First-principles data

The (100) surface of GaTaO4 (C2/m) (18.0 Å film) was studied in GGA-PBEsol, where its calculated smallest direct gap equals 1.881 eV.
Within mBEEF, 2H-NbS2 (P63/mmc) is found to have a DOS near EF (about ±0.4 eV) of 0.695 states/eV per atom.
the (10-10) PdScY surface (P-62m, #189) (12.2 Å slab) was studied in HSE06 hybrid DFT (remark: doubtful: it includes the strain energy of another functional's geometry), where its surface energy γ equals 1.2 J/m^2.
A neutral O vacancy in ZnMnAsO (P4mm) (32-atom cell) was studied in GGA-PBEsol (remark: doubtful), where its DOS near EF (about ±0.4 eV) equals 0.348 states/eV per atom.